Crystal & Space group & Method & Result & experimental value \\
\hline
CsTaWO6 & Imma & HSE06 & calculated band gap 4.22 eV & CsTaWO6 (defect pyrochlore, Fd-3m): optical gap 3.8 eV (powder, undoped) \\
Y$_{2}$Ga$_{8}$Al & P4/mmm & r2SCAN & electric field gradient V$_{zz}$ at Y -1.35 ×10²¹ V/m²; asymmetry parameter of the electric field gradient at Y 0.00; electric field gradient V$_{zz}$ at Al -0.05 ×10²¹ V/m²; asymmetry parameter of the electric field gradient at Al 0.00; Al quadrupolar coupling constant C$_{Q}$ (absolute value) 0.168 MHz; frequency of the uppermost Al NQR line 0.050 MHz & - \\
Zr2NiRh & Amm2 & r2SCAN & interband ε$_{2}$ at 0.5 eV 80; interband ε$_{2}$ at 0.75 eV 51; interband ε$_{2}$ at 1 eV 38; interband ε$_{2}$ at 1.25 eV 29; interband ε$_{2}$ at 1.5 eV 27; interband ε$_{2}$ at 2 eV 22 & - \\
BaMg$_{2}$P$_{2}$ & I4/mmm & r2SCAN & hull distance 31 meV/atom; E$_{coh}$ 3.55 eV atom⁻¹; density ρ 3.41 g/cm³ & - \\
LiPd$_{2}$Al$_{4}$ & R$\bar{3}$m & r2SCAN & mean Li Bader volume 3.1 Å^3; mean Pd Bader volume 33.2 Å^3; mean Al Bader volume 9.4 Å^3 & - \\
BaSrPuN$_{3}$ & C2/c & r2SCAN & electric field gradient V$_{zz}$ at Ba 9.39 ×10²¹ V/m²; asymmetry parameter of the electric field gradient at Ba 0.43; Ba quadrupolar coupling constant C$_{Q}$ (absolute value) 53.6 MHz; frequency of the uppermost Ba NQR line 27.6 MHz; electric field gradient V$_{zz}$ at Sr 8.53 ×10²¹ V/m²; asymmetry parameter of the electric field gradient at Sr 0.05 & - \\
Ta$_{3}$Mo(PO$_{4}$)$_{6}$ & R3 & r2SCAN+U & opposite-spin valence band edge below the VBM 1.86 eV; CBM offset between the two spin channels 0.01 eV & - \\
MgMn2(PO4)2F2 & P-1 & r2SCAN+U & formation energy per atom -2.59 eV atom⁻¹ & - \\